DFT results

| crystal | system | method | remark | ν at 50% cumulative κ$_L$ [THz] | phonon mean free path Λ corresponding to a normalized cumulative thermal conductivity of 50% [nm] |
|---|---|---|---|---|---|
| 4H-CSi | Ag incorporated on the Si sublattice, 4H, Si(h) site, neutral charge state, 3 unpaired electrons, defect concentration 1×10²⁰ cm⁻³, T = 300 K, RTA | PBEsol (partly with r2SCAN force constants) + T-matrix and Boltzmann transport | the same calculation in r2SCAN missed its lab check; leaves out scattering by the defect's spin or reorientation; from a small supercell, whose images affect the defect strongly | 2.6 | 350 |
| cubic diamond (C) | Mg at a substitutional site, defect density 1e20 cm-3, +1 charge state, 3 unpaired spins, 300 K, BTE-RTA, electron-phonon scattering not included | HSE06 (partly with r2SCAN force constants) + T-matrix and Boltzmann transport | the same calculation in r2SCAN missed its lab check on dopants that give free carriers; leaves out scattering by the defect's spin or reorientation; from a small supercell, whose images affect the defect strongly | 8.5 | 370 |